OH-terminated amorphous InGaZnO4 (6.9 OH nm⁻²), band of the bend of OH bonded to Ga (the higher in wavenumber of 2 such; one mode per cell) at the reacting site after the step O-H* + O-AlMe2* → (O)2AlMe* + CH4 (earlier: AlMe3 monomer binds at O-H and loses Me as CH4), supercell cross-section 1.2 nm² / PBEsol (remark: such values missed their lab check in r2SCAN+rVV10; one small patch, and a learned potential made the glass; another conformer than in r2SCAN+rVV10; the product may have lower forms) / harmonic vibrational wavenumber ν̃: 1032 1/cm
wurtzite aluminium nitride, B substituting for Al complexed with Ca substituting for Al (BAl–CaAl), charge +1, C1 symmetry, local vibrational mode: the highest of 2, mainly a stretch of N-B / r2SCAN / ω_harm: 1126 1/cm / harmonic vibrational frequency with the defect's ¹¹B replaced by ¹⁰B: 1160 1/cm / ν̃_harm (¹⁴N → ¹⁵N at an N 1.45 Å from the defect B): 1113 1/cm
2H-tungsten(IV) selenide, O substituting for Se complexed with P substituting for Se (OSe–PSe), 2H polytype, at the measured lattice, charge -1, C3v symmetry, local vibrational mode: the highest of 5 / RPBE / ω_harm: 528 1/cm
o-hafnium(IV) oxide (Pca2_1, No. 29), C substituting for O complexed with Ta substituting for Hf (CO–TaHf), charge +3, at a 3-fold site of O, C1 symmetry, local vibrational mode: the only one / r2SCAN (remark: its lab check passed, but had no case like this) / ω_harm: 963 1/cm / harmonic LVM frequency (defect carbon as ¹³C instead of ¹²C): 933 1/cm
clean Ru(0001), band of the C-C stretch of CH3 bonded to C (the lower in wavenumber of 2 such; one mode per cell) at the reacting site after the step AlMe2(OiPr) → AlMe(OiPr)* + Me*, supercell cross-section 1.0 nm² / rev-vdW-DF2 (remark: such values missed their lab check in r2SCAN+rVV10; the product may have lower forms) / harmonic vibrational wavenumber ν̃: 820 1/cm
β-Si3N4(0001) with 6.0 NH2 and 6.0 NH per nm², gain peak (mostly the wag of NH2 bonded to two Si) in the infrared difference spectrum (after less before, reacting groups only, field normal to the surface, 20 cm-1 line width) of the step N-H* + MoF6 → N-MoF5* + HF, 1.5 nm² cell / r2SCAN+rVV10 (remark: such values missed their lab check in r2SCAN+rVV10; other bonds also changed, which the equation doesn't show; the product may have lower forms) / harmonic vibrational wavenumber ν̃: 1265 1/cm
hydroxylated (101) face of α-cristobalite SiO2 with 4.9 OH nm⁻² present as single silanols, band of the bend of OH bonded to Hf and Si (one mode per cell) at the reacting site after the step O-HfCl3* + H2 → O-HfHCl2* + HCl (earlier: HfCl4 binds at O-H and loses Cl as HCl), supercell cross-section 1.6 nm² / rev-vdW-DF2 (remark: such values missed their lab check in r2SCAN+rVV10; the product may have lower forms) / harmonic vibrational wavenumber ν̃: 1086 1/cm
alpha-germanium, P on a lattice site complexed with the O interstitial (P_Ge–O_i), at the measured lattice, charge +1, Cs symmetry, local vibrational mode: the 2nd highest of 4 / RPBE / harmonic vibrational frequency (64-site supercell, single k-point): 427 1/cm
α-quartz germanium(IV) oxide (P3_121, No. 152), N substituting for O complexed with N substituting for O (NO–NO), charge +1, C1 symmetry, local vibrational mode: the 2nd highest of 5, in a phonon gap / RPBE at r2SCAN's lattice (remark: its lab check passed, but had no case like this) / ω_harm: 770 1/cm
4H-carborundum, Si-on-C antisite defect complexed with a Si-on-C antisite defect (SiC–SiC), 4H polytype, charge 0, Cs symmetry, local vibrational mode: the highest of 5, in a phonon gap / PBEsol at r2SCAN's lattice (remark: its lab check passed, but had no case like this) / ω_harm: 669 1/cm
alpha-gallium mononitride, Si substituting for Ga complexed with the N self-interstitial (Si_Ga–N_i), charge +1, Cs symmetry, local vibrational mode: the highest of 11, mainly a stretch of N-N / HSE06 at r2SCAN's lattice / ω_harm: 1338 1/cm
Si(100)-(2×1) surface made up of H–Si–Si–NH2 dimers with all NH2 groups on one side of the row, band of the C-C stretch of CH3 bonded to C (mixed with the N-C stretch of CH2 bonded to C and N; the lower in wavenumber of 2 such; 2 modes per cell) at the reacting site after the step N-H* + Hf(NEtMe)4 → N-Hf(NEtMe)3* + HNEtMe, supercell cross-section 1.2 nm² / PBEsol (remark: the product may have lower forms) / intensity-weighted band centre (harmonic): 870 1/cm
zinc-blende indium monophosphide, Cd substituting for In complexed with a P-on-In antisite defect (CdIn–PIn), charge +1, Cs symmetry, local vibrational mode: the highest of 9 found about its light atoms / RPBE at r2SCAN's lattice (remark: further local modes may be missing) / harmonic vibrational frequency (64-site supercell, single k-point): 396 1/cm
clean Mo(110), band of the antisymmetric Mo-O stretch of O bonded to C and three Mo (one mode per cell) at the reacting site before the step OMe* → O* + CH3* (earlier: OMe is adsorbed alone), supercell cross-section 1.1 nm² / r2SCAN+rVV10 (remark: such values missed their lab check in r2SCAN+rVV10) / harmonic vibrational wavenumber ν̃: 327 1/cm / harmonic frequency of the deuterated isotopologue (D replacing H): 316 1/cm
hydroxylated α-Al2O3(0001) with a bridging OH density of 15.3 nm⁻², band of the Si-O stretch of O bonded to two Al and Si (mixed with the bend of OH bonded to two Al; skeletal bend at Si bonded to three C and O; one mode per cell) at the reacting site before the step O-SiMe3* + Al2Me6 → O-Al2Me5* + SiMe4 (earlier: SiMe3(NMe2) binds at O-H and loses NMe2 as HNMe2), supercell cross-section 1.4 nm² / r2SCAN+rVV10 (remark: such values missed their lab check in r2SCAN+rVV10) / harmonic vibrational wavenumber ν̃: 938 1/cm
zinc-blende gallium monophosphide, N substituting for P complexed with a vacancy on the P sublattice (NP–VP), charge +1, C1 symmetry, local vibrational mode: the 3rd highest of 3 / HSE06 at r2SCAN's lattice / harmonic vibrational frequency (64-site supercell, single k-point): 438 1/cm
clean Rh(111), band of the umbrella of CH3 bonded to Si (3 modes per cell) at the reacting site after the step SiMe3(NMe2) → SiMe3* + NMe2*, supercell cross-section 1.0 nm² / rev-vdW-DF2 (remark: such values missed their lab check in r2SCAN+rVV10; the product may have lower forms) / intensity-weighted band centre (harmonic): 1214 1/cm
clean Au(111), band of the umbrella of CH3 bonded to Si (3 modes per cell) at the reacting site after the step SiMe3(NMe2) → SiMe3* + NMe2*, supercell cross-section 1.2 nm² / r2SCAN+rVV10 (remark: such values missed their lab check in r2SCAN+rVV10; the real surface's full reconstruction is left out; the product may have lower forms) / intensity-weighted band centre (harmonic): 1252 1/cm / harmonic frequency of the deuterated isotopologue (D replacing H): 982 1/cm
cubic Y2O3 (Ia-3), Si on Y's site next to interstitial O, charge +1, C1 symmetry, local vibrational mode: the 3rd highest of 5 / PBEsol at r2SCAN's lattice (remark: its lab check passed, but had no case like this) / ω_harm: 835 1/cm
2H-WS2 (P63/mmc), Mo on W's site next to interstitial H, 2H polytype, at the measured lattice, charge 0, Cs symmetry, local vibrational mode: the 4th highest of 4, mostly of atoms other than the defect's H, in a phonon gap / r2SCAN (remark: its lab check passed, but had no case like this) / ω_harm: 239 1/cm / harmonic wavenumber with deuterium substituted for the hydrogen atom of the defect: 233 1/cm / ω_harm (³²S → ³⁴S, one atom 1.40 Å from the defect H): 234 1/cm
zinc-blende gallium monoarsenide, Be substituting for Ga complexed with N substituting for As (BeGa–NAs), charge -1, C3v symmetry, local vibrational mode: the 3rd highest of 4 / r2SCAN / ω_harm: 377 1/cm / harmonic vibrational frequency (64-site supercell, single k-point): 385 1/cm / localised-mode wavenumber in the harmonic approximation for ¹⁵N rather than ¹⁴N on the defect's N site: 372 1/cm
bixbyite diindium trioxide, Al substituting for In complexed with W substituting for In (AlIn–WIn), charge +3, C1 symmetry, local vibrational mode: the only one found about its light atoms, mainly a stretch of O-Al / PBEsol at r2SCAN's lattice (remark: its lab check passed, but had no case like this) / ω_harm: 644 1/cm
zinc-blende ZnSe (F-43m, No. 216), N substituting for Se complexed with a vacancy on the Zn sublattice (NSe–VZn), charge -2, C3v symmetry, local vibrational mode: the highest of 2, 2-fold degenerate / HSE06 at r2SCAN's lattice / harmonic vibrational frequency (64-site supercell, single k-point): 563 1/cm